Simulation summary

Q: What does PBEsol on r²SCAN geometries give for one impact of a neutral 25 eV Ar atom on Si(100)-(2×1) surface with all dimers doubly occupied by Cl (one per dimer atom) (normal incidence at 0 K, aimed 0.1 Å off the highest Si, the path missing an Cl 1.9 Å above the top by 0.75 Å and a top-level Si by 0.10 Å) (remark: not checked against measurements; a longer run might end differently; one trajectory, not a mean; too near zero to tell its sign)?
A: The residual energy change ΔE (relaxed slab and departed species at rest minus unperturbed slab and free projectile) is 0.00 eV.